First-principles data

[HSE06 ΔSCF on r2SCAN geometries] monoclinic hafnium oxide, complex formed by an oxygen vacancy and a calcium substitutional on hafnium, charge 0, on the O site with 3 Hf at 2.04 to 2.14 Å, atom: Ca with 6 O at 2.19 to 2.34 Å, part of the defect (remark: such values missed their lab check, which had only other elements): Ca 2p core-level binding energy shift relative to substitutional Ca on the Hf site in charge state -2 = 1.04 eV
[HSE06 ΔSCF on r2SCAN geometries] wurtzite AlN [P63mc], B on Al's site next to Ca on Al's site, charge -1, atom: Ca with 5 N at 2.20 to 2.77 Å, part of the defect (remark: such values missed their lab check, which had only other elements): Ca 2p core-level binding energy shift relative to substitutional Ca on the Al site in charge state -1 = 0.25 eV
[PBEsol ΔSCF on r2SCAN geometries] gallium nitride (GaN), complex formed by a tin substitutional on gallium and a calcium substitutional on gallium, charge 0, atom: Ca with 4 N at 2.21 to 2.26 Å, part of the defect (remark: such values missed their lab check, which had only other elements): Ca 2p core-level binding energy shift relative to substitutional Ca on the Ga site in charge state -1 = 0.40 eV